First-principles data

formula & space group & system & method & remark & result \\
\hline
SrFeIrO$_{6}$ & P312, No. 149 & - & r²SCAN+U and PBEsol+U & - & highest polar longitudinal frequency 653 cm-1 \\
CaSb$_{4}$Te$_{7}$ & P-3m1, No. 164 & at T = 300 K & r²SCAN+rVV10 & - & lattice thermal conductivity within one 100 nm grain (a) 1.6 W/(m K); lattice thermal conductivity within one 100 nm grain (b) 1.6 W/(m K); lattice thermal conductivity within one 100 nm grain (c) 0.30 W/(m K) \\
Tm$_{2}$V$_{2}$O$_{7}$ & Fd-3m, No. 227 & - & r²SCAN+U and HSE06 & - & highest polar longitudinal frequency 747 cm-1 \\
SrBiCuOSe$_{2}$ & P2$_{1}$/m, No. 11 & holes & r²SCAN+SOC & The undoped crystal's own electrons and holes change the coefficient by 10 μV/K or more up to 10¹⁸ per cm³ at 600 K and up to 10¹⁹ at 900 K, and the second set's often at heavier doping and lower temperature too. Those values, of which some even have their sign reversed, hang on the gap, and on giving electrons and holes the same relaxation time. r2SCAN usually makes a gap too narrow. HSE06 gives these bands a gap of 1.40 eV & highest power factor over relaxation time (300 K) 8.9 ×10¹⁰ W/(m K² s); highest power factor over relaxation time (600 K) 20 ×10¹⁰ W/(m K² s); highest power factor over relaxation time (900 K) 26 ×10¹⁰ W/(m K² s) \\
NiAs-type magnesium selenide & - & at T = 600 K & r2SCAN & - & frequency below which heat is carried (50%) 92 cm-1; frequency below which heat is carried (90%) 183 cm-1 \\
Ca$_{3}$Si$_{2}$P$_{4}$ & P2$_{1}$/c, No. 14 & at T = 600 K & r2SCAN & - & median free path (heat carriers) 23 nm; median speed (heat carriers) 3.6 km/s; median lifetime (heat carriers) 6.2 ps \\
β-K2SO4-type dibarium silicate & - & at T = 300 K & r2SCAN & - & lattice thermal conductivity 1.2 W/(m K); isotopically pure lattice thermal conductivity 1.2 W/(m K); lattice thermal conductivity in 100 nm grains 1.0 W/(m K); lattice thermal diffusivity 0.58 mm²/s; isochoric heat capacity 1.99 MJ/(m³ K); heat capacity weighted anharmonic linewidth percent of frequency 4.8 \\
Ba$_{3}$Zn$_{2}$P$_{4}$ & C2/m, No. 12 & - & r²SCAN+rVV10 & - & volume 26 Å³/atom \\
LaMg$_{8}$Zn$_{4}$ & I4/mmm, No. 139 & - & r2SCAN & - & highest phonon energy 37 meV \\
CuAu-I-type GaSb$_{0.5}$As$_{0.5}$ & - & - & r²SCAN+SOC & The undoped crystal's own electrons and holes change the coefficient by 10 μV/K or more up to 10¹⁹ per cm³ at 600 K and up to 10¹⁹ at 900 K, and the second set's often at heavier doping and lower temperature too. Those values, of which some even have their sign reversed, hang on the gap, and on giving electrons and holes the same relaxation time. r2SCAN usually makes a gap too narrow. HSE06 gives these bands a gap of 0.47 eV & undoped Seebeck coefficient with scattering by density of states (300 K) -247 μV/K; undoped Seebeck coefficient with scattering by density of states (600 K) -128 μV/K; undoped Seebeck coefficient with scattering by density of states (900 K) -94 μV/K \\
Sr3InRhO6 & R-3c & holes & r²SCAN+SOC & - & Seebeck coefficient at 300 K (doping 1e+18 per cm³) 746 μV/K; Seebeck coefficient at 300 K (doping 1e+19 per cm³) 548 μV/K; Seebeck coefficient at 300 K (doping 1e+20 per cm³) 350 μV/K; Seebeck coefficient at 300 K (doping 1e+21 per cm³) 154 μV/K \\
CuGaSeS & Cc, No. 9 & at T = 600 K & r2SCAN & - & cubic forces at classical thermal displacements percent of harmonic 29; four phonon percent of heat carrying phonons scattering 20; tunnelling percent of conductivity 5 \\